Computed values

Compound  Symmetry  System  Method  Remark  Result
the gas-phase dissociative ionization e⁻ + AlH(OMe)2 → Al(OMe)2 + H⁺ + 2 e⁻  -  -  CCSD(T)//ωB97X-D3(BJ)  not checked against measurements  reaction threshold energy from thermochemistry at 0 K 17.28 eV
diamond cubic Si  Fd-3m  interstitial Y, in its lowest form at each charge  DD-r²SCAN  the spin is unsure  relaxation volume ΔV_rel of the 0 charge state 21.0 Å3; dE_f/dε for biaxial strain in the (001) plane, tension positive, q = 0 -164 meV/%; strain derivative of the defect formation energy under uniaxial tension along [110], charge state 0 -77 meV/%
NO on the clean rutile TiO2(110) surface  -  intact molecule, surface coverage 0.87 nm^-2  ωB97M-V//r²SCAN+rVV10  not checked against measurements; depends on the slab's thickness  adsorption energy (negative if bound) -0.49 eV
pair of neutral He and Ni atoms in vacuum  -  lowest-lying state found, central collision (b = 0), energy in the centre-of-mass frame  scalar-relativistic MP2  not checked against measurements; less sure, as one determinant describes the pair poorly  r_min(E = 3 eV) 1.187 angstrom